Simulation summary

Within r²SCAN, CsRbKSb (space group F-43m) is found to have a Poisson's ratio (Hill average) of 0.247, a longitudinal speed of sound in a polycrystal of 2.598 km/s, a transverse speed of sound in a polycrystal of 1.506 km/s and an elastic Debye temperature of 142.6 K.

Within HSE12, Ba<sub>3</sub>GeO<sub>5</sub> (space group P-43m) is found to have a Poisson's ratio (Hill average) of 0.348, a longitudinal speed of sound in a polycrystal of 4.544 km/s, a transverse speed of sound in a polycrystal of 2.192 km/s and an elastic Debye temperature of 274.7 K.

Within PBEsol, Sr<sub>6</sub>HfO<sub>8</sub> (space group Fm-3m) is found to have a Poisson's ratio (Hill average) of 0.240, a longitudinal speed of sound in a polycrystal of 5.659 km/s, a transverse speed of sound in a polycrystal of 3.311 km/s and an elastic Debye temperature of 424.6 K.

Within PBEsol, L21 TiRu<sub>2</sub>Si is found to have a Poisson's ratio (Hill average) of 0.275, a longitudinal speed of sound in a polycrystal of 7.202 km/s, a transverse speed of sound in a polycrystal of 4.013 km/s and an elastic Debye temperature of 564.6 K.

Within MACE-MPA-0 (machine-learned potential), Ni2SnO4 (space group Fd-3m) (remark: not the ground state) is found to have a Poisson's ratio (Hill average) of 0.359, a longitudinal speed of sound in a polycrystal of 6.254 km/s, a transverse speed of sound in a polycrystal of 2.934 km/s and an elastic Debye temperature of 436.9 K.

LiZrRhPb (space group F-43m) was studied in BEEF-vdW, where its Poisson's ratio (Hill average) equals 0.301, its longitudinal speed of sound in a polycrystal equals 4.301 km/s, its transverse speed of sound in a polycrystal equals 2.296 km/s and its elastic Debye temperature equals 292.0 K.

Within LDA, SrZrF<sub>6</sub> (strontium hexafluorozirconate) (space group Fm-3m) is found to have a Poisson's ratio (Hill average) of 0.352.

Within HISS, KRbCrH<sub>5</sub> (space group Pmmm) (remark: not the ground state) is found to have a Poisson's ratio (Hill average) of 0.219, a longitudinal speed of sound in a polycrystal of 4.288 km/s, a transverse speed of sound in a polycrystal of 2.573 km/s and an elastic Debye temperature of 330.0 K.

Within SOGGA, Ba<sub>2</sub>ScAsO<sub>6</sub> (space group Fm-3m) is found to have a Poisson's ratio (Hill average) of 0.233, a longitudinal speed of sound in a polycrystal of 6.859 km/s, a transverse speed of sound in a polycrystal of 4.047 km/s and an elastic Debye temperature of 573.7 K.

Within PBEsol, W<sub>2</sub>IrNi (space group Pmmm) is found to have a Poisson's ratio (Hill average) of 0.308, a longitudinal speed of sound in a polycrystal of 5.273 km/s, a transverse speed of sound in a polycrystal of 2.778 km/s and an elastic Debye temperature of 384.4 K.

Mg<sub>6</sub>ZrO<sub>8</sub> (space group Fm-3m) was studied in PBEsol, where its Poisson's ratio (Hill average) equals 0.215, its longitudinal speed of sound in a polycrystal equals 8.163 km/s, its transverse speed of sound in a polycrystal equals 4.917 km/s and its elastic Debye temperature equals 739.2 K.

Within r²SCAN, MgCd<sub>3</sub>O<sub>4</sub> (space group P-43m) is found to have a Poisson's ratio (Hill average) of 0.405, a longitudinal speed of sound in a polycrystal of 4.950 km/s, a transverse speed of sound in a polycrystal of 1.979 km/s and an elastic Debye temperature of 269.5 K.

B1 sodium hydride was studied in PET-OMAD-S (machine-learned potential), where its Poisson's ratio (Hill average) equals 0.179, its longitudinal speed of sound in a polycrystal equals 5.680 km/s, its transverse speed of sound in a polycrystal equals 3.552 km/s and its elastic Debye temperature equals 485.8 K.

BeO2 (space group Pa-3) was studied in PBEsol, where its Poisson's ratio (Hill average) equals 0.187, its longitudinal speed of sound in a polycrystal equals 11.22 km/s, its transverse speed of sound in a polycrystal equals 6.964 km/s and its elastic Debye temperature equals 1225 K.

Within PBEsol, LaYRhGe (space group Amm2) is found to have a Poisson's ratio (Hill average) of 0.327, a longitudinal speed of sound in a polycrystal of 4.174 km/s, a transverse speed of sound in a polycrystal of 2.116 km/s and an elastic Debye temperature of 248.2 K.

Within HSE06, HfAgCu<sub>4</sub> (space group F-43m) is found to have a Poisson's ratio (Hill average) of 0.297, a longitudinal speed of sound in a polycrystal of 4.584 km/s, a transverse speed of sound in a polycrystal of 2.465 km/s and an elastic Debye temperature of 339.2 K.

Within PBEsol, LaCuAl (space group Imm2) is found to have a Poisson's ratio (Hill average) of 0.315, a longitudinal speed of sound in a polycrystal of 3.849 km/s, a transverse speed of sound in a polycrystal of 2.000 km/s and an elastic Debye temperature of 242.1 K.

Within PET-OMAD-S (machine-learned potential), TiPtSi (space group F-43m) is found to have a Poisson's ratio (Hill average) of 0.331, a longitudinal speed of sound in a polycrystal of 5.470 km/s, a transverse speed of sound in a polycrystal of 2.749 km/s and an elastic Debye temperature of 359.8 K.

WMoRhCu (space group Pmmm) was studied in PBEsol, where its Poisson's ratio (Hill average) equals 0.338, its longitudinal speed of sound in a polycrystal equals 5.495 km/s, its transverse speed of sound in a polycrystal equals 2.717 km/s and its elastic Debye temperature equals 377.4 K.

Within PBEsol, HfIr7 (space group Fm-3m) is found to have a Poisson's ratio (Hill average) of 0.253, a longitudinal speed of sound in a polycrystal of 5.324 km/s, a transverse speed of sound in a polycrystal of 3.063 km/s and an elastic Debye temperature of 414.9 K.

Within PBEsol, Ba<sub>2</sub>NbSnO<sub>6</sub> (space group Fm-3m) is found to have a Poisson's ratio (Hill average) of 0.298, a longitudinal speed of sound in a polycrystal of 5.827 km/s, a transverse speed of sound in a polycrystal of 3.123 km/s and an elastic Debye temperature of 423.5 K.

HfRuRhAl (space group F-43m) was studied in LDA, where its Poisson's ratio (Hill average) equals 0.290, its longitudinal speed of sound in a polycrystal equals 5.687 km/s, its transverse speed of sound in a polycrystal equals 3.092 km/s and its elastic Debye temperature equals 419.8 K.

Within PBEsol, BaSrMgMoO6 (space group F-43m) is found to have a Poisson's ratio (Hill average) of 0.248, a longitudinal speed of sound in a polycrystal of 6.535 km/s, a transverse speed of sound in a polycrystal of 3.784 km/s and an elastic Debye temperature of 536.8 K.

TiAlCo4 (space group F-43m) was studied in PBEsol, where its Poisson's ratio (Hill average) equals 0.254, its longitudinal speed of sound in a polycrystal equals 6.518 km/s, its transverse speed of sound in a polycrystal equals 3.741 km/s and its elastic Debye temperature equals 546.9 K.